Al4 Ge6 La3 (P3̄m1), (101̄3) face, Al termination above Al and LaGe₂ by r2SCAN meta-GGA -> E_surf 0.7 J/m2
six-layer hexagonal barium ruthenium trioxide, (101̄0) face, half a layer of Ba₂Ru₂ termination above O by r2SCAN meta-GGA -> E_surf 1.1 J/m2
Mg1 Sn5 Te6 (C2/m), (010) face, Sn₂Te₂ termination above MgSnTe₂ by r2SCAN+rVV10 -> E_surf 0.5 J/m2
Co2 Nb4 Pd1 Se12 (C2/m), (201̄) face, Se termination above Se and Se by r2SCAN+rVV10 -> E_surf 0.2 J/m2
ThB4 (P4/mbm), (211) surface, ending in B over B and ThB4 by r2SCAN meta-GGA -> E_surf 2.0 J/m2
Ba2 Co1 Cu2 O2 S2 (I4/mmm), (101) face, half a layer of O termination above Ba by r2SCAN meta-GGA -> E_surf 0.8 J/m2
D023 hafnium trialuminide, (114) face, HfAl₃ termination above HfAl₃ by r2SCAN meta-GGA -> E_surf 1.5 J/m2
Cu1 Li2 O8 W2 (P1̄), (122̄) face, O (out of LiO₄) termination above LiO₄, CuW₂, LiO₃ (out of LiO₄) and LiO₄ by r2SCAN meta-GGA -> E_surf 0.9 J/m2
Ag1 P1 Sr1 (P6₃/mmc), (0001) face, half a layer of Sr termination above AgP by r2SCAN meta-GGA (remark: The ionisation energy lies outside the usual range, so it may be wrong) -> E_surf 1.0 J/m2
Ba2 O3 Sr1 (P3̄m1), (101̄0) face, BaO termination above SrO by r2SCAN meta-GGA -> E_surf 1.1 J/m2
Si1 V2 (Pnma), (001) face, V termination above Si by r2SCAN meta-GGA -> E_surf 2.7 J/m2
Pd6 Te1 (R3̄m), (0001) face, half a layer of Te termination above Pd by r2SCAN meta-GGA -> E_surf 1.0 J/m2
Al14 Ca13 (C2/m), (110) face, half a layer of CaAl₂ termination above Ca by r2SCAN meta-GGA -> E_surf 0.8 J/m2
La4 O1 Sn2 (I4/mmm), (001) face, La termination above Sn by r2SCAN meta-GGA -> E_surf 0.5 J/m2
Ag3 O8 P2 Rh1 (C2/m), (110) face, AgO (out of AgPO) termination above P (out of AgPO) and 2 O by r2SCAN meta-GGA -> E_surf 1.0 J/m2
CaAl2Si2-type BaMg₂As₂ (P3̄m1), (0001) face, half a layer of Ba termination above As by r2SCAN+rVV10 (remark: The ionisation energy lies outside the usual range, so it may be wrong) -> E_surf 1.0 J/m2
MoFe₂ Laves phase, (101̄0) face, Mo₂Fe termination above 2 Fe by r2SCAN meta-GGA -> E_surf 2.7 J/m2
Rh1 Zr1 (Cmcm), (010) face, Zr termination above Rh by r2SCAN meta-GGA -> E_surf 1.8 J/m2
C₆H₁₂Cl₂GeSe₂ (Cmc2₁), (110) face, H termination above Ge by r2SCAN+rVV10 -> E_surf 0.2 J/m2
Mg1 S4 Zn3 (I4̄2m), (001) face, half a layer of Zn termination above 2 S by r2SCAN meta-GGA -> E_surf 0.8 J/m2
barium metatitanate (P6₃/mmc), (112̄0) face, half a layer of O termination above O by r2SCAN meta-GGA -> E_surf 0.9 J/m2
melilite-type Ba₂MgGe₂O₇, (100) face, O termination above Ba by r2SCAN meta-GGA -> E_surf 1.1 J/m2
O8 Rh1 Sr4 Ta1 (Cmmm), (110) face, half a layer of Rh termination above Sr by r2SCAN meta-GGA -> E_surf 1.4 J/m2
Al2 C1 Mo3 (P4₁32), (110) face, 2 Mo termination above 2 Al by r2SCAN meta-GGA -> E_surf 2.2 J/m2